r2SCAN run on Pd5InGe (P4/mmm, #123) finished: NN Pd–Ge separation = 2.50 Å, NN Pd–In separation = 2.84 Å, closest Pd–Pd contact distance = 2.84 Å